DFT results

Formula & Case & Method & Remark & Result \\
\hline
a-SiO₂/a-InGaZnO₄ stack (model 2) & Ga atom (bonded to 4 O at 1.82 to 1.87 Å; 2.3 Å from the defect's centre; 3.5 Å into the amorphous InGaZnO4 from the interface) at interstitial H (charge +1; 5.0 Å into the amorphous InGaZnO4 from the interface) in a stack & r²SCAN ΔSCF on HSE06 geometries & atoms' shifts narrowly missed their lab check; one small model of the interface; includes a wider rearrangement of the stack & ΔBE(Ga 2p) vs. the interior mean of defect-free amorphous InGaZnO₄ 0.32 eV \\
In-Ga-Zn oxide (amorphous, 2:1:1 metal atomic ratio) & Ga atom (with a share of the trapped electrons; neighbours O at 1.86, 1.93 and 1.97 Å; nearest metal In at 2.76 Å; 3.13 Å from the defect) at interstitial H (charge -1; as a hydroxyl; nearest metals Zn at 2.5 Å, Ga at 2.8 Å, In at 2.8 Å, In at 3.0 Å and In at 3.0 Å) & LAK ΔSCF on r²SCAN geometries & not checked against measurements; a learned potential made the glass; it may ionize in a larger cell; metals trap two of the electrons, and in HSE06 such forms are almost never as stable as charge +1; without the cell's charged background, about 0.2 eV higher per unit of positive charge & Ga 2p core-level binding energy shift relative to the Ga average in the defect-free film -0.53 eV \\
amorphous InGaZnO₄ generated with a cooling rate of 3 K/ps & Ga atom (neighbours O at 1.89, 1.90, 2.00 and 2.13 Å; H at 1.64 Å; nearest metal Zn at 2.87 Å; 1.64 Å from the defect) at interstitial H (charge -1; as H on metal; nearest metals Ga at 1.6 Å, Zn at 1.8 Å, Zn at 2.5 Å, Ga at 2.6 Å and Zn at 2.7 Å) & LAK ΔSCF on r²SCAN geometries & not checked against measurements; a learned potential made the glass; usually not the lowest form at this charge; without the cell's charged background, about 0.2 eV higher per unit of positive charge & Ga 2p core-level binding energy shift relative to the Ga average in the defect-free film -0.16 eV \\
GaN (gallium nitride) & Nᵢ-S_N complex, charge 0, atom: Ga with 3 N at 1.91 to 1.92 Å and 1 S at 2.16 Å, 2.2 Å from the defect & HSE06 ΔSCF on r²SCAN geometries & such values missed their lab check, which had only other elements & ΔBE(Ga 2p) vs. defect-free bulk 0.16 eV \\
In-Ga-O in the amorphous phase (In:Ga at. ratio 2:1) & Ga atom (neighbours O at 1.83, 1.87 and 1.88 Å; H at 1.54 Å; nearest metal In at 3.22 Å; 1.54 Å from the defect) at interstitial H (charge -1; as H on metal; nearest metals Ga at 1.5 Å, Ga at 2.6 Å, Ga at 2.9 Å, In at 2.9 Å and In at 3.3 Å) & LAK ΔSCF on r²SCAN geometries & not checked against measurements; a learned potential made the glass; usually not the lowest form at this charge; includes a lasting rearrangement of the glass; without the cell's charged background, about 0.2 eV higher per unit of positive charge & Ga 2p core-level binding energy shift relative to the Ga average in the defect-free film -0.68 eV \\
amorphous Ga2O3 & Ga atom (with a share of the trapped electrons; neighbours O at 1.90, 1.96 and 1.99 Å; nearest metal Ga at 2.49 Å; 1.62 Å from the defect) at an O vacancy (charge 0; the missing O was bonded to 3 Ga; nearest metals Ga at 1.6 Å, Ga at 1.6 Å, Ga at 3.0 Å, Ga at 3.1 Å and Ga at 3.8 Å) & LAK ΔSCF on r²SCAN geometries & not checked against measurements; a learned potential made the glass & Ga 2p core-level binding energy shift relative to the Ga average in the defect-free film -0.10 eV \\
In-Ga-O in the amorphous phase (In:Ga at. ratio 1:1) & Ga atom (with a share of the trapped electrons; neighbours O at 1.84, 1.94, 2.04 and 2.12 Å; nearest metal In at 2.76 Å; 1.73 Å from the defect) at an O vacancy (charge 0; the missing O was bonded to 3 In and 1 Ga; nearest metals Ga at 1.7 Å, In at 2.0 Å, In at 2.5 Å, In at 2.7 Å and In at 3.2 Å) & r²SCAN ΔSCF & not checked against measurements; a learned potential made the glass; it may ionize in a larger cell & Ga 2p core-level binding energy shift relative to the Ga average in the defect-free film -0.88 eV \\
Ga-Zn-O in the amorphous phase (Ga:Zn at. ratio 1:5) & Ga atom (with a share of the trapped electrons; neighbours O at 1.89, 1.90 and 1.96 Å; nearest metal Zn at 2.52 Å; 1.57 Å from the defect) at an O vacancy (charge 0; the missing O was bonded to 1 Ga and 2 Zn; nearest metals Ga at 1.6 Å, Zn at 1.7 Å, Zn at 2.4 Å, Zn at 2.8 Å and Zn at 2.8 Å) & HSE06 ΔSCF on r²SCAN geometries & not checked against measurements; a learned potential made the glass & Ga 2p core-level binding energy shift relative to the Ga average in the defect-free film -0.90 eV \\